DFT results

MgGe(BO3)2 in R-3 by HSE -> net magnetization 0.0 μB/atom
AlGeTe3 in P-31m by r²SCAN -> net magnetization 0.0 μB/atom
ZnBe2Te3 in Cc by r²SCAN -> net magnetization 0.0 μB/atom
Ba5Ag2Bi in I4/mcm by r²SCAN (remark: the magnetic order is undecided) -> net magnetization 0.0 μB/atom
Ge2Se in Cmcm by r2SCAN+D4 -> net magnetization 0.0 μB/atom
Fe5Co6Si in Immm by r²SCAN -> net magnetization 2.1 μB/atom
AuInSe2 in Cc by r²SCAN -> net magnetization 0.0 μB/atom
HoScO3 (holmium scandium oxide) in Pnma by HSE (remark: 4f moments left out) -> net magnetization 0.0 μB/atom
Sc2Ge2O7 (scandium digermanate) in Fd-3m by r2SCAN+rVV10 -> net magnetization 0.0 μB/atom
CaMg30VO32 in P4/mmm by r2SCAN+U (remark: the magnetic order is undecided) -> net magnetization 0.0 μB/atom
Y3AuAl3 in C2/m by GGA-PBEsol -> net magnetization 0.0 μB/atom
Pd5InSe2 in I4/mmm by r2SCAN+rVV10 -> net magnetization 0.0 μB/atom
Zr3N4 (trizirconium tetranitride) in Pnma by HSE -> net magnetization 0.0 μB/atom
La3Au3Sb4 in I-43d by HSE -> net magnetization 0.0 μB/atom
K3TiSe3 in P21/c by r2SCAN+rVV10 (remark: the magnetic order is undecided) -> net magnetization 0.0 μB/atom
MgCoO2 in P21/m by r2SCAN+U -> net magnetization 0.0 μB/atom
Y4Bi3Te in I4/mmm by r²SCAN -> net magnetization 0.0 μB/atom
double perovskite La2MgSnO6 by HSE -> net magnetization 0.0 μB/atom
ordered Mg0.5Zn0.5Te0.5Se0.5 in Pca21 by r²SCAN -> net magnetization 0.0 μB/atom
CdFeO4 in P2/c by r²SCAN -> net magnetization 0.0 μB/atom
Pr2Au3In5 in Cmc21 by r²SCAN (remark: 4f moments left out) -> net magnetization 0.0 μB/atom
BaCu2SiS4 in I222 by HSE -> net magnetization 0.0 μB/atom
Pt2HgPo3 in P-3m1 by vdW-DF3-opt2 -> net magnetization 0.0 μB/atom
CoFe3(PO4)4 in Pm by r2SCAN+U -> net magnetization 0.0 μB/atom
GaAlCl4 in P21/c by HSE -> net magnetization 0.0 μB/atom
Ra2Ta2O7 in Cmcm by r2SCANh -> net magnetization 0.0 μB/atom
Sc2Ti2O7 in C2/m by r2SCAN+rVV10 -> net magnetization 0.0 μB/atom
antipolar orthorhombic zirconium oxide by r2SCAN+rVV10 -> net magnetization 0.0 μB/atom
Nd5Mg2 in C2/c by r²SCAN (remark: 4f moments left out) -> net magnetization 0.0 μB/atom
ZrSnO3 in R3m by r²SCAN -> net magnetization 0.0 μB/atom
Ga2S3 (gallium sesquisulfide) in P-3m1 by HSE06+D3 -> net magnetization 0.0 μB/atom
La4Pt3Te in P63/mmc by r2SCAN+rVV10 -> net magnetization 0.0 μB/atom